bare Ni(111), surface Ni atom (bonded to 9 Ni, and to S of the adsorbate; 0.1 Å above the adsorbate-free surface's top heavy atom; one of 2 alike) beside reacted EtSH (split into C2H5S (on Ni) and H (on Ni)), coverage 1.20 per nm² / r²SCAN+rVV10 (remark: other products may be lower) / smallest bonded Ni–Ni distance 2.40 Å / largest bonded Ni–Ni distance 2.61 Å / Ni–S bond length to the adsorbate 2.16 Å